formula  symmetry  functional  enthalpy of formation [eV/atom]
Ga3NbMn4  I4/mmm, #139  r²SCAN  -0.22